Simulation summary

When Al3MoNi2 (P4/mmm, tetragonal) is calculated with optB88-vdW, the formation energy from the elements is -0.47 eV per atom.
When Al2GeS (I-42d, tetragonal) is calculated with hybrid DFT (HSE06), the formation energy from the elements is -0.49 eV per atom.
We ran DFT (r2SCAN) on Li2MgHgSb2 (P-4m2) and found that its formation energy from the elements is -0.51 eV per atom.
We ran revTPSS on CNNbTi (P-3m1, trigonal) (remark: doubtful: it includes the strain energy of another functional's geometry) and found that its formation energy from the elements is -0.94 eV per atom.
When Cd3MgS2SeTe (Pm, monoclinic) is calculated with DFT (r2SCAN), the formation energy from the elements is -0.90 eV per atom.
When BiK2LaTe4 (P2/m, monoclinic) is calculated with vdW-DF2 (remark: doubtful: it includes the strain energy of another functional's geometry), the formation energy from the elements is -1.13 eV per atom.
We ran r²SCAN+rVV10 on S2Se4SiSn2 (P3m1, trigonal) and found that its formation energy from the elements is -0.43 eV per atom.
When BiFO (P3m1, trigonal) is calculated with SevenNet-l3i5+D3(BJ) (machine-learned potential), the formation energy from the elements is -1.65 eV per atom.
When Sc2InGaN4 (R3m) is calculated with DFT (r2SCAN), the formation energy from the elements is -1.09 eV per atom.
When Cd3Se4Sn (I-42m, tetragonal) is calculated with optPBE-vdW, the formation energy from the elements is -0.49 eV per atom.
We ran revTPSS on Zr2VN3 (Immm) (remark: doubtful: it includes the strain energy of another functional's geometry) and found that its formation energy from the elements is -1.53 eV per atom.
We ran DFT (LDA) on GeTi2 (I4/mmm, tetragonal) and found that its formation energy from the elements is -0.57 eV per atom.